DFT results

With r²SCAN+rVV10, we obtain for YPtSb (110) with an Ag2BaSnS4 (001) overlayer a work of separation of 1.36 J/m², a shortest nearest-neighbour distance across the interface of 2.54 Å and an interfacial dipole shift of 1.05 eV.

With r²SCAN+rVV10, we obtain for Fd-3m PrPt2(100) on R-3m KPrS2(10-14) (remark: this method failed a lab check: work of separation) a work of separation of 1.04 J/m².

Calculations on P6/mmm LaGa2(10-12) on C2/m Ga2O3(100) with r²SCAN+rVV10 (remark: this method failed a lab check: work of separation) yield a work of separation of 1.02 J/m².

Calculations on P63/mmc AuSn(10-10) on I4/mmm Pt2Si(101) with r²SCAN+rVV10 yield a work of separation of 1.69 J/m², a shortest nearest-neighbour distance across the interface of 2.50 Å and a CPD of -0.68 eV.

Calculations on F-43m InSb(111)A on R-3m MgB9N(0001) with r²SCAN+rVV10 yield a work of separation of 1.23 J/m², a shortest nearest-neighbour distance across the interface of 2.26 Å and an interfacial dipole shift of -0.47 eV.

With r²SCAN+rVV10, we obtain for RbIO3 (11-20) with an AlP (110) overlayer a work of separation of 1.01 J/m², a shortest nearest-neighbour distance across the interface of 1.58 Å and an interfacial dipole shift of 1.29 eV.

Calculations on Ge (111) with a BAs (111)B overlayer with r²SCAN+rVV10 yield a work of separation of 1.84 J/m², a shortest nearest-neighbour distance across the interface of 2.02 Å and an interfacial dipole shift of -0.12 eV.

Calculations on a Pb (111)/C49-type HfSi2 (101) stack with r²SCAN+rVV10 yield a work of separation of 1.25 J/m², a W_adh (upper limit 2 × metal surface energy) of 0.93 J/m², a θc of 0 degrees and an interface distance d_int of 2.23 Å.

Calculations on an Ag (111)/N-terminated antiperovskite-type Ti3AlN (111) stack with r²SCAN+rVV10 yield a work of separation of 1.93 J/m², a W_adh (upper limit 2 × metal surface energy) of 1.93 J/m², a θc of 56 degrees and an interface distance d_int of 1.76 Å.

Calculations on P63/mmc Hf(0001) on P63mc CdS(0001)A with r²SCAN+rVV10 (remark: this method failed a lab check: work of separation) yield a work of separation of 2.93 J/m².

With r²SCAN+rVV10, we obtain for CuAlTe2 (110) with a Mg (0001) overlayer (remark: this method failed a lab check: work of separation) a work of separation of 0.71 J/m².

Calculations on a La (111)/Ta-terminated ε-Fe2N-type Ta2N (10−11) stack with r²SCAN+rVV10 (remark: this method failed its lab check) yield a work of separation of 3.50 J/m², a W_adh (upper limit 2 × metal surface energy) of 1.70 J/m² and a θc of 0 degrees.

Calculations on TiS3 (001) with a ZnTe (110) overlayer with r²SCAN+rVV10 yield a work of separation of 0.23 J/m², a shortest nearest-neighbour distance across the interface of 3.70 Å and an interfacial dipole shift of -0.06 eV.

With r²SCAN+rVV10, we obtain for KAs (001) with a MgSb2O6 (100) overlayer a work of separation of 0.89 J/m², a shortest nearest-neighbour distance across the interface of 2.43 Å and an interfacial dipole shift of 4.27 eV.

Calculations on a Sb (0001)/SiO2 (0001) (quartz type) stack with r²SCAN+rVV10 (remark: this method failed a lab check: a work of adhesion's change between two substrates) yield a work of separation of 0.19 J/m², a W_adh (upper limit 2 × metal surface energy) of 0.19 J/m² and a θc of 112 degrees.

Calculations on a Sb (0001)/FeSi-type CoSi (110) stack with r²SCAN+rVV10 yield a work of separation of 0.79 J/m², a W_adh (upper limit 2 × metal surface energy) of 0.60 J/m², a θc of 0 degrees and an interface distance d_int of 1.87 Å.

Calculations on ZnGeAs2 (110) with a Pd2B (010) overlayer with r²SCAN+rVV10 (remark: this method failed a lab check: work of separation) yield a work of separation of 1.70 J/m².

Calculations on P4/nmm LaOCl(001) on I41/amd ZrSiO4(110) with r²SCAN+rVV10 yield a work of separation of 0.29 J/m², a shortest nearest-neighbour distance across the interface of 2.69 Å and an interfacial dipole shift of -0.46 eV.

Calculations on K2Se3 (010) with a TiAl3 (001) overlayer with r²SCAN+rVV10 (remark: this method failed a lab check: work of separation) yield a work of separation of 2.25 J/m².

Calculations on MgSb2O6 (100) with a PbS (100) overlayer with r²SCAN+rVV10 yield a work of separation of 0.50 J/m², a shortest nearest-neighbour distance across the interface of 2.46 Å and an interfacial dipole shift of -1.42 eV.

With r²SCAN+rVV10, we obtain for SnSe2 (0001) with a Pd (100) overlayer (remark: this method failed a lab check: work of separation) a work of separation of 2.15 J/m².

Calculations on a Cu (001)/In2O3 (0001) (corundum type) stack with r²SCAN+rVV10 (remark: this method failed a lab check: a work of adhesion's change between two substrates) yield a work of separation of 1.46 J/m², a W_adh (upper limit 2 × metal surface energy) of 1.46 J/m² and a θc of 106 degrees.

With r²SCAN+rVV10, we obtain for AgInSe2 (101) with a Pd (111) overlayer (remark: this method failed a lab check: work of separation) a work of separation of 1.96 J/m².

With r²SCAN+rVV10, we obtain for a TiAl (101)/Ta-terminated TaN (0001) (ε-TaN type) stack (remark: this method failed its lab check) a work of separation of 4.86 J/m², a W_adh (upper limit 2 × metal surface energy) of 4.09 J/m² and a θc of 0 degrees.